Simulation summary

According to G0W0@ωB97X-D3(BJ)//ωB97X-D3(BJ), gaseous CuF(dmap) (name: (1-dimethylamino-2-propoxo)fluorocopper) (remark: not checked against measurements) has a binding energy of occupied level 7 counted down from the HOMO, degenerate levels counted once of 11.7 eV, a binding energy of occupied level 8 counted down from the HOMO, degenerate levels counted once of 12.1 eV, a binding energy of occupied level 9 counted down from the HOMO, degenerate levels counted once of 12.2 eV, a binding energy of occupied level 10 counted down from the HOMO, degenerate levels counted once of 12.3 eV, a binding energy of occupied level 11 counted down from the HOMO, degenerate levels counted once of 12.6 eV and a binding energy of occupied level 12 counted down from the HOMO, degenerate levels counted once of 12.8 eV.